| compound | system | theory | remark | stable charge across the gap of Si0.75Ge0.25 [e] |
|---|---|---|---|---|
| SiO₂/Si₀.₇₅Ge₀.₂₅(110) interface with the Si₀.₇₅Ge₀.₂₅ strained to Si | Si dangling bond (backed by three Si, a centre of the Pb family) with N in place of the Si near the interface, 0.8 Å into the Si0.75Ge0.25 from interface 2 | HSE06 | one site in one model; shallow levels aren't counted | 0.00 |